DFT results

- [TiF5(H2O)]- in aqueous media, octahedrally coordinated, singlet spin state: ωB97M-V/SMD//B3LYP-D4 with no outer waters smallest Wiberg bond order among the Ti–F bonds 0.67, max. WBI(Ti–F) 0.78, WBI(Ti–OH₂) 0.25
- [TiF7]³⁻ in aqueous solution, seven-coordinate pentagonal bipyramid, singlet spin state: ωB97M-V/SMD//B3LYP-D4 with no outer waters smallest Wiberg bond order among the Ti–F bonds 0.50, max. WBI(Ti–F) 0.61